the gas-phase reaction ZrCl3(NHMe) → ZrCl3 + NHMe by PBE0-D3(BJ) => Zr-N distance to the leaving ligand in the reactant 1.978 Å, total Wiberg-Mayer bond order to the leaving ligand 1.17, relaxed force constant of the bond that breaks 355 N/m, Bader charge on the leaving ligand in the reactant -0.47 e, electronic dissociation energy to unrelaxed fragments 416 kJ/mol
gas-phase reaction Zr(NH2)4 → Zr(NH2)3 + NH2 by PBE0-D3(BJ) => Zr-N distance to the leaving ligand in the reactant 2.047 Å, total Wiberg-Mayer bond order to the leaving ligand 1.02, relaxed force constant of the bond that breaks 282 N/m, Bader charge on the leaving ligand in the reactant -0.62 e, electronic dissociation energy to unrelaxed fragments 441 kJ/mol
gas-phase reaction Zr(NMe2)3(OH) → Zr(NMe2)2(OH) + NMe2 by PBE0-D3(BJ) => Zr-N distance to the leaving ligand in the reactant 2.043 Å, total Wiberg-Mayer bond order to the leaving ligand 0.95, relaxed force constant of the bond that breaks 277 N/m, Bader charge on the leaving ligand in the reactant -0.59 e, electronic dissociation energy to unrelaxed fragments 389 kJ/mol
gas-phase reaction Zr(CF3)(NMe2)3 → Zr(CF3)(NMe2)2 + NMe2 by PBE0-D3(BJ) => Zr-N distance to the leaving ligand in the reactant 2.021 Å, total Wiberg-Mayer bond order to the leaving ligand 1.05, relaxed force constant of the bond that breaks 306 N/m, Bader charge on the leaving ligand in the reactant -0.54 e, electronic dissociation energy to unrelaxed fragments 414 kJ/mol
gas-phase reaction Zr(NMe2)2(OH)2 → Zr(NMe2)(OH)2 + NMe2 by PBE0-D3(BJ) => Zr-N distance to the leaving ligand in the reactant 2.044 Å, total Wiberg-Mayer bond order to the leaving ligand 0.93, relaxed force constant of the bond that breaks 286 N/m, Bader charge on the leaving ligand in the reactant -0.59 e, electronic dissociation energy to unrelaxed fragments 380 kJ/mol
gas-phase reaction Zr(OMe)4(NH2Me) → Zr(OMe)4 + MeNH2 by PBE0-D3(BJ) => Zr-N distance to the leaving ligand in the reactant 2.450 Å, total Wiberg-Mayer bond order to the leaving ligand 0.27, relaxed force constant of the bond that breaks 74 N/m, Bader charge on the leaving ligand in the reactant 0.07 e, electronic dissociation energy to unrelaxed fragments 100 kJ/mol
the gas-phase reaction ZrCl4(NH3) → ZrCl4 + NH3 by PBE0-D3(BJ) => Zr-N distance to the leaving ligand in the reactant 2.417 Å, total Wiberg-Mayer bond order to the leaving ligand 0.33, relaxed force constant of the bond that breaks 86 N/m, Bader charge on the leaving ligand in the reactant 0.08 e, electronic dissociation energy to unrelaxed fragments 124 kJ/mol
gas-phase reaction Zr(NMe2)3(OEt) → Zr(NMe2)2(OEt) + NMe2 by PBE0-D3(BJ) => Zr-N distance to the leaving ligand in the reactant 2.048 Å, total Wiberg-Mayer bond order to the leaving ligand 0.95, relaxed force constant of the bond that breaks 280 N/m, Bader charge on the leaving ligand in the reactant -0.59 e, electronic dissociation energy to unrelaxed fragments 387 kJ/mol
gas-phase reaction Zr(NHEt)(NMe2)3 → Zr(NMe2)3 + NHEt by PBE0-D3(BJ) => Zr-N distance to the leaving ligand in the reactant 2.063 Å, total Wiberg-Mayer bond order to the leaving ligand 0.94, relaxed force constant of the bond that breaks 265 N/m, Bader charge on the leaving ligand in the reactant -0.62 e, electronic dissociation energy to unrelaxed fragments 411 kJ/mol
the gas-phase reaction Zr(NEtMe)(OMe)3 → Zr(OMe)3 + NEtMe by PBE0-D3(BJ) => Zr-N distance to the leaving ligand in the reactant 2.056 Å, total Wiberg-Mayer bond order to the leaving ligand 0.92, relaxed force constant of the bond that breaks 278 N/m, Bader charge on the leaving ligand in the reactant -0.59 e, electronic dissociation energy to unrelaxed fragments 379 kJ/mol
gas-phase reaction Zr(NMe2)3(NEtMe) → Zr(NMe2)2(NEtMe) + NMe2 by PBE0-D3(BJ) => Zr-N distance to the leaving ligand in the reactant 2.057 Å, total Wiberg-Mayer bond order to the leaving ligand 0.92, relaxed force constant of the bond that breaks 261 N/m, Bader charge on the leaving ligand in the reactant -0.60 e, electronic dissociation energy to unrelaxed fragments 388 kJ/mol
gas-phase reaction ZrCl4(NH2Me) → ZrCl4 + MeNH2 by PBE0-D3(BJ) => Zr-N distance to the leaving ligand in the reactant 2.419 Å, total Wiberg-Mayer bond order to the leaving ligand 0.33, relaxed force constant of the bond that breaks 87 N/m, Bader charge on the leaving ligand in the reactant 0.09 e, electronic dissociation energy to unrelaxed fragments 140 kJ/mol
gas-phase reaction Zr(NMe2)3(NiPr2) → Zr(NMe2)3 + NiPr2 by PBE0-D3(BJ) => Zr-N distance to the leaving ligand in the reactant 2.047 Å, total Wiberg-Mayer bond order to the leaving ligand 0.96, relaxed force constant of the bond that breaks 277 N/m, Bader charge on the leaving ligand in the reactant -0.58 e, electronic dissociation energy to unrelaxed fragments 408 kJ/mol
gas-phase reaction ZrF4(NMe3) → ZrF4 + NMe3 by PBE0-D3(BJ) => Zr-N distance to the leaving ligand in the reactant 2.464 Å, total Wiberg-Mayer bond order to the leaving ligand 0.26, relaxed force constant of the bond that breaks 81 N/m, Bader charge on the leaving ligand in the reactant 0.10 e, electronic dissociation energy to unrelaxed fragments 139 kJ/mol
gas-phase reaction Zr(SiH3)(NMe2)3 → Zr(SiH3)(NMe2)2 + NMe2 by PBE0-D3(BJ) => Zr-N distance to the leaving ligand in the reactant 2.023 Å, total Wiberg-Mayer bond order to the leaving ligand 1.04, relaxed force constant of the bond that breaks 302 N/m, Bader charge on the leaving ligand in the reactant -0.55 e, electronic dissociation energy to unrelaxed fragments 414 kJ/mol